DFT (r2SCAN) run on Ti5Si3 (P63/mcm), Nb substituting for Ti (8-fold site), 1 in 30 finished: substitutional energy = 0.21 eV
SevenNet-0 (machine-learned potential) run on Sr₂MgPt₂Sn₃ (#8), substitutional Cd on the Sn site (site 3 of 3), sublattice concentration 1/12 finished: substitutional energy = 0.62 eV
hybrid DFT (HSE06) run on Ti₂RhPtCu₂Al₂ (#115), substitutional Ga on the Pt site, sublattice concentration 1/4 finished: substitutional energy = 1.83 eV
PET-OMat-S (machine-learned potential) run on Sr₃ZnN (#166), substitutional Mg on the Zn site, sublattice concentration 1/7 finished: substitutional energy = 0.25 eV
DFT (r2SCAN) run on L12 TiAl3 (Pm-3m), Ta substituting for Ti, 1 in 8 (remark: doubtful) finished: substitutional energy = 0.84 eV
hybrid DFT (HSE06) run on CsBiN (C2/m), As substituting for N, 1 in 8 (remark: doubtful: it includes the strain energy of another functional's geometry) finished: substitutional energy = 1.15 eV
DFT (PBEsol) run on SnSi₂N₄ (#9), substitutional O on the N site (site 2 of 4), sublattice concentration 1/16 finished: substitutional energy = -1.14 eV
DFT (PBEsol) run on ZrSSe (Pm), Nb substituting for Zr (next to 4 S and 2 Se), 1 in 8 (remark: doubtful: it includes the strain energy of another functional's geometry) finished: substitutional energy = 1.99 eV
DFT (r2SCAN) run on AgAlSe2O8 (C2/m), In substituting for Al, 1 in 4 finished: substitutional energy = 3.72 eV
SevenNet-l3i5 (machine-learned potential) run on Au₄In₇Bi (#215), substitutional Sn on the Bi site, sublattice concentration 1/4 finished: substitutional energy = -0.21 eV
r2SCAN+rVV10 run on alpha-GeSe (Pnma), Cd substituting for Ge, 1 in 16 finished: substitutional energy = -0.32 eV
DFT (PBEsol) run on tungsten dinitride (WN₂) (#227), substitutional P on the N site, sublattice concentration 1/16 finished: substitutional energy = 2.20 eV
MACE-MPA-0 (machine-learned potential) run on CrB-type nickel monoboride, substitutional Li on the Ni site, sublattice concentration 1/12 finished: substitutional energy = 0.43 eV
optPBE-vdW run on MgTiF6 (R-3), Sb substituting for Ti, 1 in 4 (remark: doubtful: it includes the strain energy of another functional's geometry) finished: substitutional energy = 6.61 eV
DFT-LDA run on Ba₂GaBi₅ (#107), substitutional Sb on the Bi site (12-fold site), sublattice concentration 1/20 (remark: doubtful: it includes the strain energy of another functional's geometry) finished: substitutional energy = 0.05 eV
DFT (r2SCAN) run on TiAl3-type Pd3In (I4/mmm), Pt substituting for In, 1 in 8 finished: substitutional energy = 1.93 eV
PET-OMat-S (machine-learned potential) run on Ca₃AuSn₃Ge₂ (#157), substitutional Sc on the Ca site, sublattice concentration 1/9 finished: substitutional energy = 0.47 eV
hybrid DFT (HSE06) run on Cu3N (Pm-3m), Cl substituting for N, 1 in 8 finished: substitutional energy = 0.95 eV
PBEsol+D3(BJ) run on K2NiF4-type barium orthostannate, substitutional Ge on the O site (next to 1 Sn), sublattice concentration 1/20 (remark: doubtful: it includes the strain energy of another functional's geometry) finished: substitutional energy = 7.64 eV
LAK run on rocksalt tin selenide, substitutional Pb on the Sn site, sublattice concentration 1/16 (remark: doubtful: it includes the strain energy of another functional's geometry) finished: substitutional energy = -0.78 eV
DFT (PBEsol) run on Y₄PSe₂S (#10), substitutional Sb on the P site, sublattice concentration 1/4 finished: substitutional energy = 1.83 eV
DFT (PBEsol) run on IrGe₄ (#152), substitutional Be on the Ir site, sublattice concentration 1/6 finished: substitutional energy = 2.84 eV
r2SCAN+D3(BJ)-ATM run on NaP2SbS6 (P21), As substituting for P (site 1 of 2), 1 in 8 (remark: doubtful: it includes the strain energy of another functional's geometry) finished: substitutional energy = 1.02 eV
r2SCAN+rVV10 run on MgIrP (P21/c), Fe substituting for Ir, 1 in 8 finished: substitutional energy = 1.30 eV